DFT results

TiV3C2P2 in P3m1, (11-20) surface, 4.6 Å film by r2SCAN -> D(E) averaged from about 0.2 eV below to about 0.2 eV above E_F 0.627 states/eV per atom
(100) Ni2YZn4 surface in #139, 9.5 Å film by LDA -> D(E) averaged from about 0.2 eV below to about 0.2 eV above E_F 0.558 states/eV per atom
Ag4Cu in C2/c, (001) surface, 9.2 Å film by HISS -> D(E) averaged from about 0.2 eV below to about 0.2 eV above E_F 0.262 states/eV per atom
SeTi3 in #63 by r2SCAN -> D(E) averaged from about 0.2 eV below to about 0.2 eV above E_F 0.707 states/eV per atom
CoHfSi2Zr in #119 by r2SCAN -> D(E) averaged from about 0.2 eV below to about 0.2 eV above E_F 0.524 states/eV per atom, spin polarization around the Fermi energy 33.70 %, maximum local spin moment 1.353 μ_B
MoTe4V in #8, two-dimensional crystal, 2 layers by HSE06+D3(BJ) -> D(E) averaged from about 0.2 eV below to about 0.2 eV above E_F 0.339 states/eV per atom
Sc4IrCoNi2 in R-3m by r2SCAN -> D(E) averaged from about 0.2 eV below to about 0.2 eV above E_F 0.602 states/eV per atom
InLaMgSr, (110)-oriented slab, about 14 Å thick, with Hg for the outermost In by r2SCAN -> D(E) averaged from about 0.2 eV below to about 0.2 eV above E_F 0.911 states/eV per atom
C5Nb4V, (110)-oriented slab, about 9 Å thick ({321} on the underlying cubic axes), with Mo for the outermost Nb by TM -> D(E) averaged from about 0.2 eV below to about 0.2 eV above E_F 0.489 states/eV per atom
Nb4MoGe3 in I4/mcm, (101) surface, 9.0 Å film by r2SCAN -> D(E) averaged from about 0.2 eV below to about 0.2 eV above E_F 0.482 states/eV per atom
Cu2MgSc, (10-10)-oriented slab, about 11 Å thick (on the ordered crystal's own axes), with Au for the outermost Cu by HSE06 -> D(E) averaged from about 0.2 eV below to about 0.2 eV above E_F 0.514 states/eV per atom
SrScHfPt2 in I-4m2, (100) surface, 9.1 Å film by mBEEF -> D(E) averaged from about 0.2 eV below to about 0.2 eV above E_F 1.094 states/eV per atom